First-principles data

compound & space group & method & remark & formation energy from the elements [eV/atom] \\
\hline
ordered CsZnAs0.75P0.25 & Imm2 & DFT-PBEsol & - & -0.41 \\
MgAgInTe3 & Cm & SCAN & doubtful: it includes the strain energy of another functional's geometry & -0.52 \\
CaBi2HfO6 & R3 & DFT (LDA) & doubtful: it includes the strain energy of another functional's geometry & -2.54 \\
Ga4N3P & P3m1 & MACE-MPA-0 (machine-learned potential) & - & -0.31 \\
TlGaSe2 & Pmn21 & N12 & - & -0.29 \\
BaZrSe3 & Cmmm & DFT-r2SCAN & - & -1.87 \\
Ca2Sb2O7 & C2/m & MACE-MPA-0+D3(BJ) (machine-learned potential) & - & -2.24 \\
ordered Mg0.2Zn0.8Se & R3m & DFT-HSE06 & doubtful: it includes the strain energy of another functional's geometry & -0.97 \\
Ta4WRu3 & I4/mmm & WC & doubtful: it includes the strain energy of another functional's geometry & -0.30 \\
Sc2CuAl & P4/mmm & DFT-HSE06 & - & -0.41 \\
Ga3Al3N5As & P3m1 & DFT-r2SCAN & - & -0.78 \\
NaKPdC2 & P3m1 & MACE-MPA-0 (machine-learned potential) & - & 0.00 \\
Mg2PbSiAs4 & I-4 & DFT-r2SCAN & - & -0.35 \\
WVSiN & Pmm2 & RPA@r2SCAN & - & -0.26 \\
Ni3Zn3Ge & R-3m & r2SCAN+rVV10 & - & -0.19 \\
LaRuSi3 & I4mm & RPA@r2SCAN & - & -0.64 \\
BaAsO3 & Fm-3m & DFT-HSE06 & - & -1.85 \\
Ti4In3 & P6/mmm & MS0 & - & -0.10 \\
Ba3Ti2Te6 & I4/mmm & DFT-r2SCAN & doubtful: the cell isn't fully relaxed & -1.43 \\
VAu2 & I4/mmm & DFT-r2SCAN & not the ground state & -0.13 \\
NbWAsP & Imm2 & PET-OMat-S (machine-learned potential) & - & -0.47 \\
Sc2ZrZn & P4/mmm & WC & doubtful: it includes the strain energy of another functional's geometry & -0.21 \\
ordered Ta0.75Nb1.25Mo & I4/mmm & DFT-HSE06 & - & -0.12 \\
Hf8Pd & I4/mmm & BLYP & doubtful: it includes the strain energy of another functional's geometry & -0.07 \\
RbAlBr6 & P1 & DFT (LDA) & doubtful: it includes the strain energy of another functional's geometry & -1.33 \\
ScIr2AgB2 & Cmmm & r2SCAN+D3(BJ)-ATM & - & -0.29 \\
CaTl2SiSe4 & I-42m & BEEF-vdW & - & -0.84 \\
NiAg3In2 & P-3m1 & DFT-r2SCAN & - & 0.01 \\
CrMoPt8 & P4/m & BEEF-vdW & doubtful: the cell isn't fully relaxed & -0.18 \\
ScAlGa & I4/mmm & r2SCAN+rVV10 & doubtful: it includes the strain energy of another functional's geometry & -0.59 \\
Mg2GeSn & I4/mmm & optB86b-vdW & - & -0.13 \\
In3PAs2 & I-4m2 & DFT (LDA) & - & -0.21 \\